Simulation summary

GeAsSe (space group Pnna), B substituting for Se / r²SCAN+rVV10 / B–Ge nearest-neighbour bond length for charge +1 2.00 Å / B displacement from the ideal lattice site, charge state +1 1.50 Å / B–Ge nearest-neighbour bond length for charge 0 2.04 Å / B displacement from the ideal lattice site, charge state 0 1.52 Å / B–Ge nearest-neighbour bond length for charge -1 2.04 Å / B displacement from the ideal lattice site, charge state -1 1.55 Å